First-principles data

amorphous InGaZnO4, Ga atom (bonded to 4 O; 3.32 Å from the defect) at an O vacancy (charge 0; the missing O was bonded to 1 In, 1 Ga and 2 Zn; nearest metals Zn at 1.5 Å, Ga at 2.0 Å, Zn at 2.3 Å, In at 2.9 Å and Ga at 3.3 Å) | DFT (r2SCAN) (remark: such values missed their lab check; a learned potential made the glass) | NQCC C_Q for Ga-71: -24.2 MHz | quadrupole asymmetry parameter η: 0.58